{"formula": "Zn6MgSe7", "sg": "R3m, #160", "xc": "B1WC", "calculated widest band gap in the vicinity of the Fermi level [eV]": 2.341, "calculated HOMO-LUMO energy gap ΔE_HL [eV]": 2.341}
{"formula": "bcc Fe", "sg": "Im-3m, #229", "case": "substitutional germanium impurity (GeFe), 1 in 32", "xc": "PBEsol+DMFT", "highest long-lived on-site d-electron moment in the paramagnetic (PM) phase [μB]": 1.875, "highest instantaneous on-site magnetic moment of the d electrons [μB]": 2.382}
{"formula": "SrAu2Cu", "sg": "R-3m", "xc": "PBEsol+D3(BJ)", "average DOS within approximately ±0.2 eV of the Fermi level [states/eV per atom]": 0.281, "mean Fermi speed [10⁵ m/s]": 7.839}
{"formula": "SrCaF2", "sg": "R-3m", "xc": "DFT (LDA)", "remark": "doubtful: it includes the strain energy of another functional's geometry", "ΔH_f [eV per atom]": -3.21}
{"formula": "RbKMgH4", "sg": "I4mm", "case": "neutral Rb-on-K antisite, 63-atom cell", "xc": "DFT-r2SCAN", "average outward displacement of the defect's nearest neighbors [Å]": 0.032, "largest displacement magnitude among host-lattice atoms [Å]": 0.056}
{"formula": "Ca2GaAl2", "sg": "C2/m", "case": "(010) surface, 6.7 Å film", "xc": "HSE03", "electron work function [eV]": 3.43}
{"formula": "Ni2Pd5", "sg": "I4/mmm, #139", "case": "(100) facet, 4.0 Å film", "xc": "DFT-PBEsol", "net magnetization [Bohr magnetons per atom]": 0.48}
{"formula": "AlWNbTi", "sg": "F-43m, #216", "case": "(110) facet, 11.2 Å film", "xc": "vdW-DF3-opt2", "average DOS within approximately ±0.2 eV of the Fermi level [states/eV per atom]": 0.738}
{"formula": "CrZr2HfN4", "sg": "I-4m2, #119", "case": "neutral missing hafnium atom (VHf), 32-atom cell", "xc": "DFT-PBEsol", "average DOS within approximately ±0.4 eV of the Fermi level [states/eV per atom]": 0.342, "degree of spin polarisation around E_F [%]": 16.10, "highest spin moment of any atom [μB]": 2.378}
{"formula": "LaCa2SbO6", "sg": "P2_1/c, #14", "case": "(001) facet, 16.5 Å film", "xc": "DFT-HSE06", "remark": "doubtful: the cells may differ in a second way, such as a distortion that only some of them made, so their differences needn't come from the stated change", "surface formation energy [J m⁻²]": 1.29}
{"formula": "Ga4AgAu3Sr2", "sg": "C222, #21", "xc": "vdW-DF2", "average DOS within approximately ±0.4 eV of the Fermi level [states/eV per atom]": 0.548}
{"formula": "SnIn3", "sg": "Pm-3m, #221", "case": "(111) facet, 10.8 Å film", "xc": "r²SCAN+SOC", "surface formation energy [J m⁻²]": 0.36}
{"formula": "HgSbP", "sg": "P3m1", "case": "(11-20) surface, 3.8 Å film", "xc": "EV93", "ionisation energy [eV]": 4.25}
{"formula": "TiNiAl2", "sg": "P4/mmm", "case": "(110) surface, 4.0 Å film", "xc": "PBEsol+SOC", "net magnetization [Bohr magnetons per atom]": 0.19}
{"formula": "SnZr4C2Se", "sg": "P-6m2, #187", "case": "(11-20) facet, 5.1 Å film", "xc": "HSE03", "electron work function [eV]": 3.38}
{"formula": "VTi3Te6", "sg": "R-3, #148", "case": "neutral vanadium antisite on the titanium site (6-fold site), 30-atom cell, from the pure elements", "xc": "DFT-r2SCAN", "energy of formation [eV]": 0.71}
{"formula": "AlRu3Sc2", "sg": "Cmmm, #65", "case": "(010) facet, 6.6 Å film", "xc": "vdW-DF3-opt2", "remark": "doubtful", "average DOS within approximately ±0.2 eV of the Fermi level [states/eV per atom]": 1.193}
{"formula": "ordered Cd0.25Zn0.75S0.75Se0.25", "sg": "Cm, #8", "case": "(010) facet, 9.8 Å film", "xc": "DFT (LDA)", "remark": "doubtful: it includes the strain energy of another functional's geometry", "surface formation energy [J m⁻²]": 0.50}
{"formula": "Pd5CrP", "sg": "P4/mmm, #123", "xc": "DFT-PBEsol", "unit-cell edge length a [Å]": 3.872, "length of lattice vector c [Å]": 6.751}
{"formula": "Zr3Hf2C2N3", "sg": "R3m, #160", "case": "fluorine substituting for carbon (FC) (next to 3 Hf and 3 Zr), 1 in 8", "xc": "DFT-PBEsol", "average DOS within approximately ±0.4 eV of the Fermi level [states/eV per atom]": 0.285}
{"formula": "Au2AgZn", "sg": "P4/mmm", "case": "(110) surface, 8.3 Å film", "xc": "WC", "remark": "doubtful", "average DOS within approximately ±0.2 eV of the Fermi level [states/eV per atom]": 0.314}
{"formula": "GaPdMg", "sg": "Pnma, #62", "case": "(100) facet, 11.6 Å film", "xc": "MGGAC", "average DOS within approximately ±0.2 eV of the Fermi level [states/eV per atom]": 0.390}
{"formula": "Pt8Y3Ca", "sg": "P3m1, #156", "case": "neutral missing yttrium atom (VY) (next to 12 Pt and 4 Y), 36-atom cell, from the pure elements", "xc": "MS-B86bl", "remark": "doubtful: it includes the strain energy of another functional's geometry", "energy of formation [eV]": 2.70}
{"formula": "Pd7ScSr2P3", "sg": "I-4m2, #119", "xc": "DFT-PBEsol", "average DOS within approximately ±0.4 eV of the Fermi level [states/eV per atom]": 0.403}
{"formula": "K2CsAt3", "sg": "P-3m1, #164", "case": "(10-10) facet, 9.0 Å film", "xc": "DFT-HSE06", "calculated E_g (direct) [eV]": 3.113}
{"formula": "Al2AgMgSr", "sg": "Imm2, #44", "case": "(010) facet, 9.0 Å film", "xc": "DFT-PBEsol", "surface formation energy [J m⁻²]": 0.94}
{"formula": "MoTaV2S8", "sg": "Pmm2, #25", "xc": "vdW-DF-cx", "average DOS within approximately ±0.4 eV of the Fermi level [states/eV per atom]": 0.494, "degree of spin polarisation around E_F [%]": -13.07, "highest spin moment of any atom [μB]": 0.777}
{"formula": "Ga2SrSe2Te2", "sg": "Cccm, #66", "case": "neutral missing gallium atom (VGa), 28-atom cell, from the pure elements", "xc": "DFT-PBEsol", "energy of formation [eV]": 2.86}
{"formula": "NiSiSe", "sg": "Pca21", "case": "(100) surface, 8.5 Å film", "xc": "DFT-r2SCAN", "average nearest-neighbor distance [Å]": 2.248, "z_max − z_min of the slab's atomic positions [Å]": 7.129, "minimum distance between any two atoms [Å]": 2.138}
{"formula": "Li5HF4", "sg": "R-3m, #166", "xc": "DFT-r2SCAN", "unit-cell edge length a [Å]": 2.823, "length of lattice vector c [Å]": 34.69}
{"formula": "SiSTe", "sg": "P21/c", "xc": "r²SCAN+D3(BJ)", "harmonic mean of the directional hole effective masses [m_0]": 1.427, "median optical excitation energy [eV]": 5.617}
{"formula": "PdZnIn4", "sg": "P4/mmm", "case": "(101) surface, 7.4 Å film", "xc": "DFT-r2SCAN", "surface formation energy [J m⁻²]": 0.70}